Computed values

PBEsol+DMFT gives the (110) surface of NbW<sub>3</sub> (Fm-3m) (t<sub>film</sub> = 4.5 Å) a maximum PM-phase persistent d-shell moment of 0.093 Bohr magnetons, an instantaneous d-shell moment (maximum over sites) of 1.725 Bohr magnetons and a quasiparticle mass enhancement factor m*/m<sub>b</sub> of 1.028.

PBEsol+DMFT gives a (100)-cut slab of SrCu<sub>2</sub>As<sub>2</sub> (thickness: approx. 11 Å, indexing: ordered cell, substitution: Ni for outermost Cu) a maximum PM-phase persistent d-shell moment of 0.174 Bohr magnetons, an instantaneous d-shell moment (maximum over sites) of 1.016 Bohr magnetons and a quasiparticle mass enhancement factor m*/m<sub>b</sub> of 1.168.